DFT results

Formula & System & Functional & Closest bonding distance of adsorbate Hf to surface Ir [Å] & Closest bonding distance of adsorbate N to surface Ir [Å] & Maximum change in Hf–N bond length upon adsorption [Å] & Maximum change in C–N bond length upon adsorption [Å] & Maximum change in C–H bond length upon adsorption [Å] \\
\hline
Hf(NEtMe)4 adsorbed on bare Ir(111) & undissociated, 0.63 molecules/nm² & r²SCAN+rVV10 & 2.87 & 2.13 & 0.326 & 0.038 & 0.018 \\